Simulation summary

- a-InGaZnO4, Ga atom (bonded to 4 O at 1.80 to 1.91 Å), defect-free, melt-quenched sample 2: r²SCAN (remark: such values missed their lab check; a learned potential made the glass) ⁷¹Ga quadrupolar coupling constant C_Q 28.0 MHz, ηQ 0.62
- amorphous In-Ga-O with In:Ga = 1:2, Ga atom (bonded to 4 O and 1 H; to 4 O without the defect; 1.94 Å from the defect) at interstitial H (charge -1; as H on metal; nearest metals In at 1.8 Å, Ga at 1.9 Å, Ga at 3.2 Å, In at 3.3 Å and Ga at 3.7 Å): LAK on r2SCAN geometries (remark: such values missed their lab check; a learned potential made the glass; usually not the lowest form at this charge) ⁷¹Ga quadrupolar coupling constant C_Q 12.2 MHz
- a-Ga2O3, Ga atom (bonded to 5 O; 3.31 Å from the defect) at interstitial H (charge +1; as a hydroxyl; nearest metals Ga at 2.5 Å, Ga at 2.6 Å, Ga at 2.6 Å, Ga at 3.2 Å and Ga at 3.3 Å): LAK on r2SCAN geometries (remark: such values missed their lab check; a learned potential made the glass) ⁷¹Ga quadrupolar coupling constant C_Q -8.6 MHz
- amorphous In-Ga-Zn-O (In:Ga:Zn = 1:3:2), Ga atom (bonded to 4 O at 1.81 to 1.88 Å) (the lower in coupling of 2 such), defect-free, melt-quenched sample 7: LAK on r2SCAN geometries (remark: such values missed their lab check; a learned potential made the glass) ⁷¹Ga quadrupolar coupling constant C_Q -12.4 MHz